DFT results

Within r2SCAN+rVV10, W2MoSe6 [P-6m2] (at 0.5 GPa) is found to have a calculated bandgap energy of 1.1 eV.